Compound  Space group  Case  observed  Functional  Remark  Result
LaIn₂BiSe₄  P2/m, no. 10  -  -  LAK  -  hole mass (harmonic mean over directions) 0.402 m_e; median energy of the optical transitions 3.394 eV
C₄H₄Br₂  P1̄, no. 2  -  -  LDA  -  hole mass (harmonic mean over directions) 3.010 m_e
LuI3  P63/m  +3.6% shear strain between [0001] and [11-20]  -  PBEsol+D3(BJ)  -  hole mass (harmonic mean over directions) 0.457 m_e
chalcopyrite ZGP  -  (110) in-plane biaxial strain of -1.5%  unstrained ZnGeP2 (I-42d): hole mass 0.5 m_e (260 to 430 K, transport)  vdW-DF2  -  hole mass (harmonic mean over directions) 0.123 m_e; energy relative to the unstrained cell 4.734 meV/atom; mean in-plane stress, positive in tension -2.149 GPa
Mg₂AlBiO₆  R3, no. 146  (0001) in-plane biaxial strain of -0.8%  -  HSE06  doubtful  hole mass (harmonic mean over directions) 1.881 m_e
SrCa₂Al₄O₉  R32, no. 155  -  -  r2SCAN  -  hole mass (harmonic mean over directions) 1.744 m_e
MgAg2MoSe4  I-4  -  -  r2SCAN+D3(BJ)  not the ground state; doubtful  hole mass (harmonic mean over directions) 1.253 m_e
RuFeP₄  P2/m, no. 10  -  -  WC  doubtful: the gap is so narrow that the bands may be inverted  hole mass (harmonic mean over directions) 0.564 m_e
thallium lead iodide (TlPbI₃)  Cmcm, no. 63  (001) in-plane biaxial strain of +1.2%  -  PBEsol  -  hole mass (harmonic mean over directions) 0.673 m_e; energy relative to the unstrained cell 1.106 meV/atom; mean in-plane stress, positive in tension 0.366 GPa
Sn3Si2GeN8  Cm  -  -  r2SCAN+D3(BJ)  -  hole mass (harmonic mean over directions) 0.707 m_e
FeNb2S6  Cm  -0.8% uniaxial strain along [010]  -  vdW-DF-C09  doubtful  hole mass (harmonic mean over directions) 2.360 m_e
C₂₈H₁₀F₈Se₄  P2₁/c, no. 14  -  -  r2SCAN+D3(BJ)  doubtful  hole mass (harmonic mean over directions) 1.991 m_e